Compound  System  Functional  Shortest C–Co bond length between adsorbate and surface [angstrom]  Shortest C–Al bond length between adsorbate and surface [angstrom]
atomic C adsorbed on Al/Co-terminated CoAl(110) precovered with 3.3 I per nm²  0.91 nm² cell  rev-vdW-DF2  1.74  2.03